First-principles data

Calculations on the reaction O-H* + HfCpCl3 → O-Hf(C5H5)Cl2* + HCl (HfCpCl3 = trichloro(cyclopentadienyl)hafnium) at a full inhibitor layer of (dimethylamino)trimethylsilane (bound by SiMe3(NMe2) + H* → SiC3H9* + C2H7N; 2.5 per nm²) on amorphous HfO<sub>2</sub> with 6.7×10¹⁴ OH/cm² (1.19 nm² cell, gas at 10 Pa) with transition-state theory on ωB97M-V//r2SCAN+rVV10 (remark: not checked against measurements; from a constrained structure, not a true saddle; one patch of a glass that a learned potential made; with estimated vibrations) yield a log10 of the net rate per site in s⁻¹ at 150 °C, ignoring competing reactions of -9.4, a log10 of the net rate per site in s⁻¹ at 250 °C, ignoring competing reactions of -8.2 and a log10 of the net rate per site in s⁻¹ at 350 °C, ignoring competing reactions of -7.3.
Calculations on the reaction C2H3O2* + H2 → AcOH + H* at a full inhibitor layer of acetic acid (bound by AcOH + OH* → C2H3O2* + H2O; 0.7 per nm²) on methylated amorphous SiO<sub>2</sub> as a model for SiOCH, with 2.8 Si–CH<sub>3</sub> nm⁻² and 1.4 OH nm⁻² (1.45 nm² cell, gas at 10 Pa) with transition-state theory on rev-vdW-DF2//r2SCAN+rVV10 (remark: r2SCAN+rVV10 missed its lab check on layers' densities and losses; one patch of a glass that a learned potential made; the slab may have a lower form) yield a log10 of the net rate per site in s⁻¹ at 150 °C, ignoring competing reactions of -14.9, a log10 of the net rate per site in s⁻¹ at 250 °C, ignoring competing reactions of -11.6, a log10 of the net rate per site in s⁻¹ at 350 °C, ignoring competing reactions of -9.4 and a log10 of the net rate per site in s⁻¹ at 450 °C, ignoring competing reactions of -7.8.
With transition-state theory on optB88-vdW//r2SCAN+rVV10, we obtain for the reaction O-H* + MoCl5 → O-MoCl4* + HCl at a full inhibitor layer of butanoic acid (bound by nPrCOOH + OH* → C4H7O2* + H2O; 4.5 per nm²), less one molecule per cell, on amorphous Al<sub>2</sub>O<sub>3</sub> with 7.2×10¹⁴ OH/cm² (1.11 nm² cell, gas at 10 Pa) (remark: not checked against measurements; a surface atom is drawn up, over an unknown barrier; an unconfirmed saddle; one patch of a glass that a learned potential made; the reference layer relaxed to a lower form; the separated products may be too high; the slab has a lower form; with estimated vibrations) a log10 of the net rate per site in s⁻¹ at 250 °C, ignoring competing reactions of -5.7, a log10 of the net rate per site in s⁻¹ at 400 °C, ignoring competing reactions of -3.0 and a log10 of the net rate per site in s⁻¹ at 550 °C, ignoring competing reactions of -2.4.
Calculations on the reaction O-H* + Hf(MeCp)2Me(OMe) → O-Hf(MeCp)2(OMe)* + CH4 (Hf(MeCp)2Me(OMe) = methoxo(methyl)bis(methylcyclopentadienyl)hafnium) on amorphous TiO<sub>2</sub> with 4.1×10¹⁴ OH/cm² (1.46 nm² cell, gas at 10 Pa) with transition-state theory on r2SCAN+rVV10 (remark: this method missed its lab check on sticking probabilities; one patch of a glass that a learned potential made) yield a log10 of the net rate per site in s⁻¹ at 150 °C, ignoring competing reactions of 4.1, a log10 of the net rate per site in s⁻¹ at 250 °C, ignoring competing reactions of 4.1, a log10 of the net rate per site in s⁻¹ at 350 °C, ignoring competing reactions of 3.9 and a log10 of the net rate per site in s⁻¹ at 450 °C, ignoring competing reactions of 3.1.
Calculations on the reaction O-H* + Ru(EtCp)2 → O-Ru(EtCp)* + EtCpH (Ru(EtCp)2 = bis(ethylcyclopentadienyl)ruthenium) on OH/NH-covered β-Si<sub>3</sub>N<sub>4</sub>(0001), with 6.0 OH nm⁻² and 6.0 NH nm⁻² (1.50 nm² cell, gas at 10 Pa) with transition-state theory on HSE06-D3(BJ)//r2SCAN+rVV10 (remark: r2SCAN+rVV10 missed its lab check on sticking probabilities; the slab has a lower form) yield a log10 of the net rate per site in s⁻¹ at 150 °C, ignoring competing reactions of -18.6, a log10 of the net rate per site in s⁻¹ at 250 °C, ignoring competing reactions of -14.1, a log10 of the net rate per site in s⁻¹ at 350 °C, ignoring competing reactions of -11.0 and a log10 of the net rate per site in s⁻¹ at 450 °C, ignoring competing reactions of -8.9.
With transition-state theory on rev-vdW-DF2//r2SCAN+rVV10, we obtain for the reaction RuO4 → RuO3* + O* at a full inhibitor layer of hexanethiol (bound by HexSH → C6H13S* + ½ H2; 5.7 per nm²) on bare Ru(0001) surface (1.57 nm² cell, gas at 10 Pa) (remark: not checked against measurements; each molecule is taken to wait as the bound ion; from a constrained structure, not a true saddle; other bonds change too; the adsorbed precursor is ionized, so this holds only at about one per cell; the inhibitors move aside, over an unknown barrier; the top may be a constrained point on the way into the layer; with estimated vibrations) a log10 of the net rate per site in s⁻¹ at 150 °C, ignoring competing reactions of -5.0, a log10 of the net rate per site in s⁻¹ at 250 °C, ignoring competing reactions of -3.9 and a log10 of the net rate per site in s⁻¹ at 350 °C, ignoring competing reactions of -3.2.
Calculations on the reaction C2H5O* + H2 → EtOH + H* at a full inhibitor layer of ethanol (bound by EtOH → C2H5O* + ½ H2; 6.7 per nm²) on bare W(110) (1.48 nm² cell, gas at 10 Pa) with transition-state theory on r2SCAN+rVV10 (remark: this method missed its lab check on layers' densities and losses; a barrierless path may exist; the loss may only thin the layer; the saddle may be that of another motion) yield a log10 of the net rate per site in s⁻¹ at 150 °C, ignoring competing reactions of -7.4, a log10 of the net rate per site in s⁻¹ at 250 °C, ignoring competing reactions of -3.5, a log10 of the net rate per site in s⁻¹ at 350 °C, ignoring competing reactions of -0.9 and a log10 of the net rate per site in s⁻¹ at 450 °C, ignoring competing reactions of 0.2.
Calculations on the reaction hexyne → C6H9* + H* (by C-H scission; hexyne = 3-hexyne) on bare Cu(111) surface (0.88 nm² cell, gas at 10 Pa) with transition-state theory on optB88-vdW//r2SCAN+rVV10 (remark: r2SCAN+rVV10 missed its lab check on sticking probabilities; assumes that the H is carried off) yield a log10 of the net rate per site in s⁻¹ at 150 °C, ignoring competing reactions of -0.1, a log10 of the net rate per site in s⁻¹ at 250 °C, ignoring competing reactions of 1.0, a log10 of the net rate per site in s⁻¹ at 350 °C, ignoring competing reactions of 0.7 and a log10 of the net rate per site in s⁻¹ at 450 °C, ignoring competing reactions of 0.6.
With transition-state theory on r2SCAN+rVV10, we obtain for the reaction O-H* + MoO2Br2 → O-MoOBr2(OH)* on TiN(111) with a full monolayer of O at the next-layer N lattice sites and 1/3 ML H bonded to O (0.93 nm² cell, gas at 10 Pa) (remark: this method missed its lab check on sticking probabilities; crowded by its periodic images; the adsorbed molecule is an ion; the product can fall back, so it assumes a further step that takes 1 s) a log10 of the net rate per site in s⁻¹ at 150 °C, ignoring competing reactions of 2.1, a log10 of the net rate per site in s⁻¹ at 250 °C, ignoring competing reactions of 0.3, a log10 of the net rate per site in s⁻¹ at 350 °C, ignoring competing reactions of -2.0 and a log10 of the net rate per site in s⁻¹ at 450 °C, ignoring competing reactions of -3.6.
With transition-state theory on rev-vdW-DF2//r2SCAN+rVV10, we obtain for the reaction aniline → C6H6N* + H* (by C-H scission, with the H going to the surface's O) on Mo(110), with half a layer of O in threefold hollows (2×1) (1.12 nm² cell, gas at 10 Pa) (remark: this method missed its lab check on sticking probabilities; the product can fall back, so it assumes a further step that takes 1 s; with estimated vibrations) a log10 of the net rate per site in s⁻¹ at 150 °C, ignoring competing reactions of -7.5, a log10 of the net rate per site in s⁻¹ at 250 °C, ignoring competing reactions of -8.8, a log10 of the net rate per site in s⁻¹ at 350 °C, ignoring competing reactions of -9.7 and a log10 of the net rate per site in s⁻¹ at 450 °C, ignoring competing reactions of -10.3.